Simulation summary

r2SCAN+rVV10 gives K3Mg2CdCl9 (space group P-3m1) an average K Bader charge of 0.90 e, an average Mg Bader charge of 1.74 e, an average Cd Bader charge of 1.25 e and an average Cl Bader charge of -0.83 e.
r²SCAN predicts that La5AuGa2 (space group I4/mcm) has an average La Bader charge of 1.01 e, an average Au Bader charge of -2.13 e and an average Ga Bader charge of -1.47 e.
r2SCAN+rVV10 gives La4PS3 (space group Pm-3m) an average La Bader charge of 1.62 e, an average P Bader charge of -1.85 e and an average S Bader charge of -1.54 e.
r²SCAN predicts that Na2ZnGe (space group Cmcm) has an average Na Bader charge of 0.79 e, an average Zn Bader charge of -0.21 e and an average Ge Bader charge of -1.37 e.
r²SCAN predicts that Sr2Pd3ZnAs4 (space group P-4m2) has an average Sr Bader charge of 1.43 e, an average Pd Bader charge of -0.44 e, an average Zn Bader charge of 0.45 e and an average As Bader charge of -0.50 e.
r²SCAN gives CsRb2HgF5 (space group I4/mcm) an average Cs Bader charge of 0.92 e, an average Rb Bader charge of 0.90 e, an average Hg Bader charge of 1.18 e and an average F Bader charge of -0.78 e.
r²SCAN gives Ba2In3Sn (space group Cm) an average Ba Bader charge of 1.18 e, an average In Bader charge of -0.49 e and an average Sn Bader charge of -0.89 e.
r²SCAN gives Pt2B (space group Pnma) an average Pt Bader charge of -0.34 e and an average B Bader charge of 0.68 e.